Computed values

Crystal	System	Method	Remark	Result
surface reaction MoO<sub>2</sub>(NH<sub>3</sub>)Cl<sub>2</sub>(ads) → MoO<sub>2</sub>Cl<sub>2</sub>(ads) + NH<sub>3</sub>(ads) on Mo/N-terminated β-Mo<sub>2</sub>N(001)	-	harmonic transition-state theory on RPBE//rev-vdW-DF2	-	log10 of the rate constant of the forward reaction in s⁻¹ at 200 °C 6.8; log10 of the rate constant of the forward reaction in s⁻¹ at 300 °C 8.1; log10 of the rate constant of the forward reaction in s⁻¹ at 400 °C 9.0
2×1-reconstructed Si(001) with rebonded SB steps, otherwise H-terminated	reaction P(SiH3)3(g) → P(SiH3)2* + SiH3* (dissociative adsorption) at two neighbouring rebonded atoms at a step's foot (bare Si and bare Si), lateral cell area of 4.73 nm²	r2SCAN+rVV10	-	R(P-Si) in the transition-state geometry, new bond 2.30 Å; transition-state interatomic distance of the Si–Si bond made in the reaction 2.82 Å; R(P-Si) in the transition-state geometry, bond broken 2.35 Å; lower bound on the magnitude of the imaginary frequency at the transition state 51 cm⁻¹
Pt(MeCp)Me3 adsorbed on bare θ-TaN(0001), ending in Ta	coverage 1.12 per nm², reacted: split into PtC6H7 (on Ta) and 3 × CH3 (on Ta), 3 Pt-C bonds opened	vdW-DF2	the same calculation in r2SCAN+rVV10 missed its lab check; the surface is metastable, as it has a lower form; other products may be lower	E<sub>ads</sub> for reactive adsorption from the gas phase (negative if exothermic) -6.12 eV
alpha-cristobalite SiO<sub>2</sub>(101) with 4.9 surface Si-H sites/nm²	reaction Si-H* + SiMe3(NMe2) → Si-NMe2* + SiHMe3 (SiMe3(NMe2) = (dimethylamino)trimethylsilane), slab cell with a surface area of 1.63 nm²	optB88-vdW//r2SCAN+rVV10	not checked against measurements	ΔE, separated reactants → adsorbed products -0.77 eV; reaction energy from the separated reactants to the separated products -0.31 eV; by-product desorption energy 0.45 eV